At the DFT-r2SCAN level, the (100) facet of BaCu2HfSe4 in #23 (12.6 Å slab) shows a CBM depth below vacuum of 3.79 eV.
At the DFT-HSE06 level, the (0001) surface of ScTi3In3 in P63/m (9.4 Å film) shows a theoretical band-gap energy of 0.00 eV.
According to SevenNet-l3i5 (machine-learned potential), a Gd substitutional in Ta in #229 (site fraction 1/32) has an energy of substitution of 1.97 eV.
At the HISS+SOC level, Sc4BBi2 in I4/mmm shows a theoretical band-gap energy of 0.00 eV.